Computed values

chromium molybdenum nitride Cr2MoN3 (P-3m1, no. 164) by SevenNet-0 (machine-learned potential) => G_Hill 33.17 GPa, Young's modulus (Voigt–Reuss–Hill average) 96.11 GPa, C11 338.9 GPa, C12 283.9 GPa, C13 289.6 GPa, C33 452.4 GPa
potassium sodium niobium oxide KNaNb2O6 (R3, no. 146) by DFT (PBEsol) => average electron effective mass 0.66 m_0
niobium vanadium carbide NbVC (P3m1, no. 156), (11-20) in-plane biaxial strain of +1.5% by MACE-MPA-0 (machine-learned potential) => atomic volume 12.8 Å³ per atom
copper lead antimonide Cu6PbSb (P4/mmm, no. 123) by DFT (PBE) => density 9.665 g cm⁻³, mean nearest-neighbor separation 2.752 Å, unit-cell edge length a 3.926 Å, unit-cell parameter c 7.917 Å, avg. NN distance at the Cu site (12 neighbors) 2.784 Å
Pd-Al compound Pd3Al (Pm-3m, no. 221) by vdW-DF => density of states within about 0.2 eV of the Fermi energy 0.788 states/eV per atom, avg. Fermi velocity vF 3.441 10⁵ m/s
lutetium aluminum oxide LuAlO3 (C2/m, no. 12) by RPBE (remark: doubtful: it includes the strain energy of another functional's geometry) => ΔEf -2.94 eV per atom
hafnium palladium selenide HfPdSe4 (P2/m, no. 10), +3% biaxial (100) strain at constant perpendicular cell length by rev-vdW-DF2 (remark: doubtful) => density of states within about 0.2 eV of the Fermi energy 0.254 states/eV per atom
rocksalt GaN (Fm-3m, no. 225) by WC => calculated direct band gap 2.747 eV; vs experiment: GaN (P63mc): band gap = 3.3 eV (0 K, direct)
Sc4N3F3 (C2, no. 5) by DFT (PBEsol) => direction-averaged hole mass mh (harmonic mean) 2.497 m_0
Ge6SSe2Te3 (C2/m) by HSE06@PBE (remark: doubtful: the step to a band edge, which was taken from another method's bands, may not hold here) => calculated Eg 0.61 eV
Al3PAs2 (P3m1, no. 156) by GW (G0W0@LDA) => calculated direct band gap 2.596 eV
hafnium nickel germanide HfNiGe (F-43m, no. 216), fixed HfNiSn cell by DFT (PBEsol) => mean nearest-neighbor separation 2.615 Å, avg. NN distance at the Ge site (4 neighbors) 2.615 Å
Li6NiB4O10 (P-1, no. 2) by r2SCAN meta-GGA => largest local magnetic moment (spin contribution) 1.700 μB
Mn-Fe-Ni compound Mn8Fe7Ni (Pm-3m, no. 221) by DFT (PBE) => largest local magnetic moment (spin contribution) 2.170 μB
magnesium cadmium tungsten oxide MgCdW2O8 (P2, no. 3) by DFT (PBE) => avg. NN distance at the Cd site (6 neighbors) 2.290 Å
iridium gallium arsenide Ir2GaAs (P-6m2, no. 187) by DFT (PBEsol) => ΔEf -0.19 eV per atom
ilmenite-type MnSnO3 (R-3, no. 148), [11-20]–[0001] shear strain: +2.25% by SevenNet-l3i5 (machine-learned potential) (remark: not the ground state) => energy relative to the unstrained structure 0.706 meV/atom, shearing stress 0.805 GPa
La-Zn compound LaZn (Pm-3m, no. 221), fixed YZn cell by DFT (PBE) => density of states within about 0.2 eV of the Fermi energy 0.900 states/eV per atom, avg. Fermi velocity vF 5.141 10⁵ m/s
tetragonal CsPbI3, (001) in-plane biaxial strain of -3% by DFT (PBEsol) => unit-cell edge length a 8.333 Å, unit-cell parameter c 6.455 Å, density 5.341 g cm⁻³, mean nearest-neighbor separation 3.261 Å, shortest Pb nearest-neighbour distance 3.092 Å, d_max from Pb to its first coordination shell 3.228 Å; vs experiment: unstrained CsPbI3 (β, tetragonal perovskite, P4/mbm): a = 8.827, c = 6.299 Å (high-temperature phase)
15R-ZnS (R3m) by PBE+D4 (remark: doubtful: it includes the strain energy of another functional's geometry) => relative energy E_rel vs. the P63mc (form 1) polymorph -0.19 meV/atom
Mg5SeTe4 (I-4) by DFT (PBE) => average electron effective mass 0.17 m_0
lanthanum nickel aluminum oxide La2NiAlO6 (P4/mmm, no. 123) by DFT (PBE) => magnetic moment 0.02 Bohr magnetons per atom
Cu3CTe (Pmmm) by PET-OMAD-S (machine-learned potential) => atomic volume 14.8 Å³ per atom
BaCaTi2O6 (P4/mmm) by DFT (PBEsol) => density 5.143 g cm⁻³, mean nearest-neighbor separation 2.095 Å, unit-cell edge length a 3.909 Å, unit-cell parameter c 7.800 Å, avg. NN distance at the Ca site (12 neighbors) 2.713 Å
hafnium molybdenum nitride HfMoN2 (P-3m1, no. 164) by DFT (PBEsol) => lowest zone-center optical phonon frequency (negative if imaginary) 157.2 1/cm
HfSnTe4 (I-4), -1.2% biaxial strain in the (001) plane by PBE0@PBE => calculated direct band gap 1.849 eV
lead carbide PbC3 (P-4m2, no. 115), fixed SnC3 cell by DFT (PBE) => mean nearest-neighbor separation 1.799 Å, avg. NN distance at the Pb site (4 neighbors) 2.169 Å
hafnium zirconium tantalum nitride Hf3ZrTa2N6 (C2, no. 5) by PW91 => density of states within about 0.4 eV of the Fermi energy 0.343 states/eV per atom
magnesium copper oxide MgCuO2 (R-3m, no. 166) by PET-OMat-S (machine-learned potential) => atomic volume 9.7 Å³ per atom
hcp Au (P63/mmc, no. 194) by optB88-vdW => lowest zone-center optical phonon frequency (negative if imaginary) 40.36 1/cm
HfSi5N8 (I-4, no. 82), fixed HfGe5N8 cell by DFT (PBE) (remark: doubtful) => direction-averaged hole mass mh (harmonic mean) 2.658 m_0
wurtzite GaSb (P63mc) by DFT (PBEsol) => atomic volume 28.4 Å³ per atom